Calculations on a neutral Zr vacancy defect (VZr) in a sheet of Zr$_{2}$TiS$_{6}$ (27-atom host supercell) with HSE06 (remark: doubtful) yield a valence band maximum below the vacuum level of 7.1 eV.

Calculations on the (001) surface of Ag2SO3 in P21/c (14.1 Å film) with r2SCAN+D4 yield a valence band maximum below the vacuum level of 6.2 eV.

Calculations on KAuTe$_{2}$(100) surface in P4/mbm, #127 (16.1 Å slab) with LDA yield a valence band maximum below the vacuum level of 5.3 eV.

With r²SCAN, we obtain for a free-standing 2D crystal of Ge$_{2}$O$_{3}$ a valence band maximum below the vacuum level of 6.3 eV.

With rVV10, we obtain for a free-standing 2D crystal of cobalt(II) fluorosulfate in P-3, #147 (N = 2 layers) a valence band maximum below the vacuum level of 6.6 eV.

Calculations on Zn$_{2}$In$_{2}$O$_{5}$(11-20) surface in R3m, #160 (6.9 Å slab) with r2SCAN+D3(BJ)-ATM yield a valence band maximum below the vacuum level of 5.9 eV.

Calculations on a sheet of SnPtO4 in C2/m (2 layers) with LDA yield a valence band maximum below the vacuum level of 7.7 eV.

Calculations on the (010) surface of InGaAlP3 in Cc (11.9 Å film) with r²SCAN yield a valence band maximum below the vacuum level of 5.6 eV.

With r²SCAN, we obtain for a sheet of TiCl2 in Fmm2 (4 layers) a valence band maximum below the vacuum level of 4.3 eV.

Calculations on CuIrS$_{2}$(11-20) surface in R-3m, #166 (10.7 Å slab) with optB86b-vdW yield a valence band maximum below the vacuum level of 5.3 eV.

With PBEsol, we obtain for MgBi$_{2}$O$_{4}$(010) surface in C2/m, #12 (5.0 Å slab) a valence band maximum below the vacuum level of 5.0 eV.

Calculations on a thin (11-20)-oriented layer of ScInS$_{2}$ (~7 Å thick, indexed on the ordered crystal's axes, outermost S replaced by Se) with HSEsol yield a valence band maximum below the vacuum level of 5.1 eV.

Calculations on Mg$_{2}$AgAlS$_{4}$(100) surface in I-42m, #121 (5.7 Å slab) with r2SCAN+rVV10 yield a valence band maximum below the vacuum level of 6.3 eV.

With rMS-RPBEl, we obtain for β-sodium azide(10-10) surface (7.4 Å slab) a valence band maximum below the vacuum level of 3.8 eV.

With r²SCAN, we obtain for the (11-20) surface of Cs5CuSb2 in R-3m (15.9 Å film) a valence band maximum below the vacuum level of 2.1 eV.

With HSE06, we obtain for YCu$_{3}$P$_{2}$(11-20) surface in P-3m1, #164 (3.9 Å slab) a valence band maximum below the vacuum level of 4.6 eV.